At the HSE06 level, the Mo_Si defect in 3C-carborundum (remark: less sure for a partly filled d or f shell) shows a transition level ε(+1/+2) measured from the VBM of 0.64 eV, a transition level ε(+1/+2) measured down from the CBM of 1.58 eV, a transition level ε(0/+1) measured from the VBM of 1.28 eV and a transition level ε(0/+1) measured down from the CBM of 0.95 eV.
At the r²SCAN with HSE06 band edges + a polaron self-interaction correction level, the Ga_Si defect in silicon carbodiimide nitride (#41) (remark: the host's gap may be too narrow; this method missed its lab check) shows a transition level ε(−1/0) measured from the VBM of 1.38 eV and a transition level ε(−1/0) measured down from the CBM of 4.40 eV.
According to DD-RSH-CAM, Hf on Mo's site in 2H-MoSe2 (P63/mmc) (remark: spin-orbit coupling matters here, and is left out; less sure for a partly filled d or f shell) has a transition level ε(−2/−1) measured from the VBM of 0.69 eV and a transition level ε(−2/−1) measured down from the CBM of 0.69 eV.
At the HSE06 level, the Co_Ge defect in rhombohedral germanium monotelluride (remark: spin-orbit coupling matters here, and is left out; less sure for a partly filled d or f shell; this method missed its lab check) shows a transition level ε(−1/0) measured from the VBM of 0.20 eV and a transition level ε(−1/0) measured down from the CBM of 0.53 eV.
At the r2SCAN level, the Ti_i defect in diamond cubic elemental silicon (#227) (total magnetization (μB): 2 for q = +2, 3 for q = +1) (remark: one charge would lose its carrier to a band; this level is far from its measurements; this method missed its lab check) shows a transition level ε(+1/+2) measured from the VBM of -0.11 eV and a transition level ε(+1/+2) measured down from the CBM of 0.88 eV. When Si (Fd-3m) is measured, the defect level above the valence band is 0.29 eV (for Ti, double donor, interstitial Ti) and the defect level above the valence band is 0.29 eV (for Ti, double donor, interstitial Ti, trap H180, apparent activation energy, DLTS).
At the HSE06 level, the W_i defect in alpha-gallium(III) nitride (μ_tot(q = +4) = 0 μB, μ_tot(q = +3) = 1 μB, q = +3 in a metastable atomic configuration) shows a transition level ε(+3/+4) measured from the VBM of 1.38 eV and a transition level ε(+3/+4) measured down from the CBM of 1.83 eV.
According to HSE06, interstitial O in amorphous InGaZnO4 (at a site where it rests at charge 0 as a peroxide ion, with O bonded to Ga at 2.05 Å, and O bonded to In at 2.15 Å, In at 2.21 Å, In at 2.65 Å) (remark: a learned potential made the glass; not checked against measurements, and a related check on crystals missed; one site in one model) has a transition level ε(−2/0) measured from the VBM of 1.73 eV.
At the r²SCAN+rVV10 + SOC level, Ge_ad on free-standing ML 2H-MoS2 (remark: such values missed their lab check) shows a transition level ε(+1/+2) measured from the VBM of 0.01 eV, a transition level ε(+1/+2) measured down from the CBM of 1.72 eV, a defect level ε(+2/+1) with respect to the vacuum level of -6.11 eV, a transition level ε(0/+1) measured from the VBM of 0.85 eV, a transition level ε(0/+1) measured down from the CBM of 0.88 eV and a defect level ε(+1/0) with respect to the vacuum level of -5.27 eV.
According to HSE06, the (H_i–F_O) defect complex in bixbyite yttrium(III) oxide (minimum-energy configuration at every charge state) (remark: not checked against measurements) has a transition level ε(−1/0) measured from the VBM of 5.37 eV, a shift per unit pressure of the (0/-1) defect level measured from the valence band edge, ET − EV of 14 meV/GPa and a rate of change with pressure of EC − ET for the (0/-1) level of 15 meV/GPa.
According to DD-RSH-CAM, C on Ba's site in rhombohedral BaTiO3 (R3m) (remark: not converged with the cell's size) has a transition level ε(+1/+2) measured from the VBM of 3.75 eV, a transition level ε(+1/+2) measured down from the CBM of 1.55 eV, a transition level ε(0/+1) measured from the VBM of 4.92 eV and a transition level ε(0/+1) measured down from the CBM of 0.38 eV.
According to r²SCAN with HSE06 band edges, the Zn_i defect in α-quartz silicon dioxide (remark: a lower state may be missing; an unsure finite-size correction; a charge may not be stable; the host's gap may be too narrow) has a transition level ε(+1/+2) measured from the VBM of 4.58 eV and a transition level ε(+1/+2) measured down from the CBM of 3.22 eV.
According to r²SCAN+rVV10 + SOC, free-standing puckered SnSe ML with O at one Se site (remark: such values missed their lab check) has a transition level ε(−2/0) measured from the VBM of 1.45 eV, a transition level ε(−2/0) measured down from the CBM of -0.15 eV and a defect level ε(0/-2) with respect to the vacuum level of -3.19 eV.
At the r2SCAN level, the Mo_In defect in c-indium sesquioxide (minimum-energy configuration at every charge state) (remark: one charge would lose its carrier to a band; not checked against measurements) shows a transition level ε(+1/+2) measured from the VBM of 1.70 eV, a shift per unit pressure of the (+2/+1) defect level measured from the valence band edge, ET − EV of -11 meV/GPa and a rate of change with pressure of EC − ET for the (+2/+1) level of 45 meV/GPa.
According to G0W0 from r²SCAN + r²SCAN relaxation energies, the H_P defect in zincblende gallium(III) phosphide (remark: a charge may not be stable; not converged with the cell's size; not checked against measurements) has a transition level ε(−1/0) measured from the VBM of 1.67 eV and a transition level ε(−2/−1) measured from the VBM of 1.91 eV.
At the HSE06 level, the (H_i–N_Ge) defect complex in diamond-cubic germanium (minimum-energy configuration at every charge state) shows a transition level ε(−1/0) measured from the VBM of 0.73 eV, a shift per unit pressure of the (0/-1) defect level measured from the valence band edge, ET − EV of 36 meV/GPa and a rate of change with pressure of EC − ET for the (0/-1) level of 15 meV/GPa.
At the PBEsol on r²SCAN geometries level, an Zn atom inserted into amorphous Al2SiO5 (mean of per-cell minimum-energy sites) (remark: not checked against measurements; a learned potential made the glass) shows a transition level ε(0/+2) measured from the VBM of 2.37 eV.